formula; functional; remark; result
one Co adatom on strained Al(111) (εxx = εyy = +1.5%); transition-state theory on r²SCAN+rVV10; "not checked against measurements; the adatom is metastable, as it's lower once it enters or rearranges the surface; functionals disagree on its spin; the prefactor is assumed, and may be tenfold off; only a scale, as the barrier is under 3 kT"; surface-diffusion hop rate per path, lowest-barrier direction, 400 °C 1e+12 s⁻¹
a single Cu adatom on Au(111) under 1.5% of biaxial compression; transition-state theory on PBEsol with r²SCAN+rVV10's prefactor; "not checked against measurements; only a scale, as the barrier is under 3 kT"; "surface-diffusion hop rate per path, lowest-barrier direction, 250 °C 1.6e+11 s⁻¹; surface-diffusion hop rate per path, lowest-barrier direction, 400 °C 2.9e+11 s⁻¹"
a single Si adatom on bare WC(0001), ending in W; transition-state theory on rev-vdW-DF2 with r²SCAN+rVV10's prefactor; the same calculation in r2SCAN+rVV10 missed its lab check on barriers; "surface-diffusion hop rate per path, lowest-barrier direction, 25 °C 400000 s⁻¹; surface-diffusion hop rate per path, lowest-barrier direction, 100 °C 1e+07 s⁻¹; surface-diffusion hop rate per path, lowest-barrier direction, 250 °C 4.1e+08 s⁻¹; surface-diffusion hop rate per path, lowest-barrier direction, 400 °C 3.2e+09 s⁻¹"
individual V adatom on the Ru(0001) slab with all fcc sites occupied by H atoms; transition-state theory on RPBE with r²SCAN+rVV10's prefactor; the same calculation in r2SCAN+rVV10 missed its lab check on barriers; "surface-diffusion hop rate per path, lowest-barrier direction, 25 °C 7.5 s⁻¹; surface-diffusion hop rate per path, lowest-barrier direction, 100 °C 1900 s⁻¹; surface-diffusion hop rate per path, lowest-barrier direction, 250 °C 1.1e+06 s⁻¹; surface-diffusion hop rate per path, lowest-barrier direction, 400 °C 3.5e+07 s⁻¹"
one germanium atom adsorbed on a 1T-phase HfS₂ monolayer; transition-state theory on PBEsol with r²SCAN+rVV10's prefactor; the same calculation in r2SCAN+rVV10 missed its lab check on barriers; "surface-diffusion hop rate per path, lowest-barrier direction, 25 °C 2700 s⁻¹; surface-diffusion hop rate per path, lowest-barrier direction, 100 °C 190000 s⁻¹; surface-diffusion hop rate per path, lowest-barrier direction, 250 °C 2.4e+07 s⁻¹; surface-diffusion hop rate per path, lowest-barrier direction, 400 °C 3.5e+08 s⁻¹"
one adsorbed Cl atom on an Pd(111) substrate; transition-state theory on RPBE with PBEsol's prefactor; "the same calculation in r2SCAN+rVV10 missed its lab check on barriers; the slab's magnetism may be an artefact; only a scale, as the barrier is under 3 kT"; "surface-diffusion hop rate per path, lowest-barrier direction, 250 °C 1.8e+11 s⁻¹; surface-diffusion hop rate per path, lowest-barrier direction, 400 °C 3.5e+11 s⁻¹"
a single Co adatom on Cu(111) with Au in a quarter of its top layer; transition-state theory on RPBE with r²SCAN+rVV10's prefactor; "not checked against measurements; the added element's arrangement is assumed"; "surface-diffusion hop rate per path, lowest-barrier direction, 25 °C 1.5e+08 s⁻¹; surface-diffusion hop rate per path, lowest-barrier direction, 100 °C 9.9e+08 s⁻¹; surface-diffusion hop rate per path, lowest-barrier direction, 250 °C 8.7e+09 s⁻¹; surface-diffusion hop rate per path, lowest-barrier direction, 400 °C 2.9e+10 s⁻¹"
one adsorbed Sb atom on an W(211) substrate; transition-state theory on PBEsol; the same calculation in r2SCAN+rVV10 missed its lab check on barriers; "surface-diffusion hop rate per path, lowest-barrier direction, 25 °C 200000 s⁻¹; surface-diffusion hop rate per path, lowest-barrier direction, 100 °C 4.8e+06 s⁻¹; surface-diffusion hop rate per path, lowest-barrier direction, 250 °C 1.8e+08 s⁻¹; surface-diffusion hop rate per path, lowest-barrier direction, 400 °C 1.4e+09 s⁻¹"
a single Hf adatom on bare RuAl(110); transition-state theory on rev-vdW-DF2; the same calculation in r2SCAN+rVV10 missed its lab check on barriers; "surface-diffusion hop rate per path, lowest-barrier direction, 25 °C 8.6e-12 s⁻¹; surface-diffusion hop rate per path, lowest-barrier direction, 100 °C 4.5e-07 s⁻¹; surface-diffusion hop rate per path, lowest-barrier direction, 250 °C 0.11 s⁻¹; surface-diffusion hop rate per path, lowest-barrier direction, 400 °C 100 s⁻¹"
one Mn adatom on strained Mo(110) (εxx = εyy = +1.5%); transition-state theory on RPBE with r²SCAN+rVV10's prefactor; not checked against measurements; "surface-diffusion hop rate per path, lowest-barrier direction, 25 °C 1.1e+08 s⁻¹; surface-diffusion hop rate per path, lowest-barrier direction, 100 °C 7.8e+08 s⁻¹; surface-diffusion hop rate per path, lowest-barrier direction, 250 °C 7.6e+09 s⁻¹; surface-diffusion hop rate per path, lowest-barrier direction, 400 °C 2.7e+10 s⁻¹"
single Mg adatom on diamond(111) with one H on each top C atom; transition-state theory on rev-vdW-DF2; "the same calculation in r2SCAN+rVV10 missed its lab check on barriers; a barrier under about 0.01 eV isn't resolved; the prefactor is assumed, and may be tenfold off; only a scale, as the barrier is under 3 kT"; "surface-diffusion hop rate per path, lowest-barrier direction, 25 °C 6.2e+12 s⁻¹; surface-diffusion hop rate per path, lowest-barrier direction, 100 °C 7.8e+12 s⁻¹; surface-diffusion hop rate per path, lowest-barrier direction, 250 °C 1.1e+13 s⁻¹; surface-diffusion hop rate per path, lowest-barrier direction, 400 °C 1.4e+13 s⁻¹"
one niobium atom adsorbed on a 1T-phase SnS₂ monolayer; transition-state theory on HSE06//r²SCAN+rVV10 with r²SCAN+rVV10's prefactor; the same calculation in r2SCAN+rVV10 missed its lab check on barriers; "surface-diffusion hop rate per path, lowest-barrier direction, 25 °C 3.2e-07 s⁻¹; surface-diffusion hop rate per path, lowest-barrier direction, 100 °C 0.0025 s⁻¹; surface-diffusion hop rate per path, lowest-barrier direction, 250 °C 68 s⁻¹; surface-diffusion hop rate per path, lowest-barrier direction, 400 °C 20000 s⁻¹"
a single Zn adatom on monolayer 1T-PtS2; transition-state theory on r²SCAN+rVV10; this method missed its lab check on barriers; "surface-diffusion hop rate per path, lowest-barrier direction, 25 °C 3.3e+10 s⁻¹; surface-diffusion hop rate per path, lowest-barrier direction, 100 °C 1e+11 s⁻¹; surface-diffusion hop rate per path, lowest-barrier direction, 250 °C 3.6e+11 s⁻¹"
vanadium adatom on rhodium (100); transition-state theory on RPBE with r²SCAN+rVV10's prefactor; the same calculation in r2SCAN+rVV10 missed its lab check on barriers; "surface-diffusion hop rate per path, lowest-barrier direction, 25 °C 0.027 s⁻¹; surface-diffusion hop rate per path, lowest-barrier direction, 100 °C 20 s⁻¹; surface-diffusion hop rate per path, lowest-barrier direction, 250 °C 36000 s⁻¹; surface-diffusion hop rate per path, lowest-barrier direction, 400 °C 2.3e+06 s⁻¹"
isolated Ni adatom on Pt(111) under 3% biaxial compressive strain; transition-state theory on r²SCAN+rVV10; not checked against measurements; "surface-diffusion hop rate per path, lowest-barrier direction, 25 °C 7e+08 s⁻¹; surface-diffusion hop rate per path, lowest-barrier direction, 100 °C 3.8e+09 s⁻¹; surface-diffusion hop rate per path, lowest-barrier direction, 250 °C 2.6e+10 s⁻¹; surface-diffusion hop rate per path, lowest-barrier direction, 400 °C 7.5e+10 s⁻¹"
one adsorbed Mn atom on an Ta(100) substrate; transition-state theory on r²SCAN+rVV10; "this method missed its lab check on barriers; functionals disagree on its spin"; "surface-diffusion hop rate per path, lowest-barrier direction, 25 °C 7.8e-07 s⁻¹; surface-diffusion hop rate per path, lowest-barrier direction, 100 °C 0.0042 s⁻¹; surface-diffusion hop rate per path, lowest-barrier direction, 250 °C 76 s⁻¹; surface-diffusion hop rate per path, lowest-barrier direction, 400 °C 18000 s⁻¹"